Molybdenum-on-silicon-site plus silicon monovacancy pair in MoSi$_{2}$ (I4/mmm) was studied in r2SCAN + transition-state theory with r2SCAN vibrations (remark: this method missed its lab check on diffusion in compounds; a lower path may exist; uses lower magnetic states in which it wasn't relaxed), where its log10 of the defect's own diffusion coefficient in cm²/s at 300 °C (along c) equals -29.8.
Within r2SCAN + transition-state theory with r2SCAN vibrations, the W adatom on (103)-oriented C11b WSi$_{2}$ with a mixed Si/W top layer (surface reconstruction not considered) (remark: this method missed its lab check on pure metals' adatoms; its lowest form is W on Si's site plus Si adatom; a lower path may exist; may not be converged with the cell's size; this ideal face wouldn't be stable in equilibrium) is found to have a log10 of the defect's own diffusion coefficient in cm²/s at 300 °C (across [010]) of -16.6, a log10 of the surface mass-transport diffusivity δD in cm³/s at 100 °C (across [010], stoichiometric crystal) of -55.6, a log10 of the surface mass-transport diffusivity δD in cm³/s at 300 °C (across [010], stoichiometric crystal) of -39.0 and a log10 of the surface mass-transport diffusivity δD in cm³/s at 400 °C (across [010], stoichiometric crystal) of -34.4.
the palladium adatom on the Si termination of MnP-type PdSi(100) (surface reconstruction not considered) was studied in RPBE + transition-state theory with r2SCAN vibrations (remark: the same calculation in r2SCAN missed its lab check on pure metals' adatoms; its lowest form is Pd on Si's site plus Si adatom; a lower path may exist; a lower form of the defect may exist; may not be converged with the cell's size; another, rearranged cut of this plane is lower; this ideal face wouldn't be stable in equilibrium), where its log10 of the defect's own diffusion coefficient in cm²/s at 300 °C (across [010]) equals -6.2, its log10 of the surface mass-transport diffusivity δD in cm³/s at 100 °C (across [010], stoichiometric crystal) equals -22.2, its log10 of the surface mass-transport diffusivity δD in cm³/s at 300 °C (across [010], stoichiometric crystal) equals -18.1 and its log10 of the surface mass-transport diffusivity δD in cm³/s at 400 °C (across [010], stoichiometric crystal) equals -17.0.